ScPtGa in Pnma, (100) surface, ending in Sc over Ga; DFT-r2SCAN; shift of the outer Sc atoms toward the vacuum, relative to the slab midplane -0.34 angstrom
cubic Zr2C in Fd-3m, (111) surface, ending in 4 Zr over 3 C and, on the other side, ending in C over 4 Zr; DFT-r2SCAN; averaged surface energy E_surf 2.25 J/m^2; isotropic part of the mean tensile surface stress 1.2 N/m
InAsS3 in Cmc21, No. 36, S on the As site; r²SCAN+rVV10 with HSE06 band edges; ε(+1/0) − Ev 0.50 eV; Ec − ε(+1/0) 1.00 eV; ε(0/-1) − Ev 0.50 eV; Ec − ε(0/-1) 1.00 eV
marcasite FeS2 in Pnnm, O on S's site; r²SCAN with HSE06 band edges; PL FWHM (300 K, hole capture, initial charge -1) 0.37 eV